First-principles data

AlGaRh$_{2}$Ni$_{2}$Ti$_{2}$ (space group P$\bar{4}$m2, no. 115) was studied in r²SCAN, where its volume-specific absorption cross-section σ$_{abs}$/V of a small sphere in H₂O (400–700 nm) equals 10 μm²/μm³ and its volume-specific absorption cross-section σ$_{abs}$/V of a small sphere in H₂O (700–1350 nm) equals 3.8 μm²/μm³. Within r²SCAN, V2Rh3In (space group P4/mmm) is found to have a volume-specific absorption cross-section σ$_{abs}$/V of a small sphere in H₂O (400–700 nm) of 9.8 μm²/μm³ and a volume-specific absorption cross-section σ$_{abs}$/V of a small sphere in H₂O (700–1350 nm) of 3.6 μm²/μm³.